Calculated properties

formula, case, method, remark, vacuum-referenced energy of the slab's lowest unoccupied state after reaction and desorption of any volatile product [eV]
Si(111) surface with each topmost Si atom bonded to one H atom, "etch step (*Si)SiH(OH)2 + HCl(g) → *SiH + SiHCl(OH)2(g) (HCl breaking the last Si-Si back bond), 1.15 nm² cell", HSE06-D3(BJ)//r²SCAN+rVV10, "its k-points omit Γ, so the gap may be too wide", -3.43
amorphous SiO2 with a surface OH density of 4.1 nm⁻², "etch step (*O)SiF3 + CH2F2(g) → *OCH2F + SiF4(g) (CH2F2 breaking the last Si-O back bond; once the site has reacted with 2 HF), at the Si that starts bonded to F at 1.56, F at 1.57, F at 1.57 and O at 1.60 Å, whose 1.60 Å bond breaks, 1.45 nm² cell", HSE06-D3(BJ)//r²SCAN+rVV10, "one patch of a glass that a learned potential made; one site of one small amorphous model; the surface is metastable, as it has a lower form", -1.42